DFT results

gaseous GaMeF⁻ (singlet, anion of: fluoro(methyl)gallium) was studied in ωB97X-D3(BJ), where its zero-point energy EZP equals 0.955 eV, its lowest vibrational frequency in the harmonic approximation equals 73 cm^-1 and its maximum harmonic vibrational wavenumber equals 3077 cm^-1. Within rev-vdW-DF2, CHNH2(ads) → CNH2(ads) + H(ads) on the Cu(111) surface (remark: not checked against measurements) is found to have a ΔE of reaction with adsorbates at infinite separation of 0.13 eV.